We ran PBE on tetragonal MgTiCu2 (P4/mmm) and found that its length of lattice vector a is 3.100 Å, its c is 6.319 Å, its ρ is 5.447 g/cm³, its mean nearest-neighbour (NN) spacing is 2.664 Å and its minimum nearest-neighbour distance is 2.624 Å.
When Se_P in trigonal Ga3PAs2 (P3m1) (substitution level 1/4) is calculated with PBE, the length of lattice vector a is 4.061 Å, the c is 9.826 Å, the average of the 4 shortest interatomic distances from the doping site is 2.611 Å and the change in average atomic volume is 2.990 %.
When Mg2SSe (P-4m2) is calculated with PBEsol, the length of lattice vector a is 4.098 Å, the c is 5.783 Å, the ρ is 2.730 g/cm³, the mean nearest-neighbour (NN) spacing is 2.486 Å and the average distance between S and its 4 nearest neighbours is 2.464 Å.
When tetragonal CaNiZnP2 (I-4m2) is calculated with PBEsol, the length of lattice vector a is 3.850 Å and the c is 10.45 Å.